According to DFT-r2SCAN, FeZrSc2 (space group Cmcm, no. 63) has an electrons per atom (filled shells, Sc 3d) of 1.8, a band centre from the Fermi level (filled shells, Sc 3d) of -1.28 eV, an electrons per atom (filled shells, Zr 4d) of 3.2, a band centre from the Fermi level (filled shells, Zr 4d) of -1.41 eV, an electrons per atom (filled shells, Fe 3d) of 6.9 and a band centre from the Fermi level (filled shells, Fe 3d) of -2.05 eV.

According to r2SCAN+rVV10, RhY2Te (space group R3m, no. 160) has an interband ε2 (0.5 eV) of 0.05, an interband ε2 (0.75 eV) of 3.7, an interband ε2 (1 eV) of 7.6, an interband ε2 (1.25 eV) of 13, an interband ε2 (1.5 eV) of 16 and an interband ε2 (2 eV) of 9.6.